Computed values

TaNb2Ge6 in C222, zirconium replacing tantalum (Zr(Ta)), 1 in 4 | HSE06 | ΔE_sub -0.88 eV
Y5Ga4 in C2/m | r2SCAN | density of states N(E) averaged over approximately EF ± 0.4 eV 0.696 states/eV per atom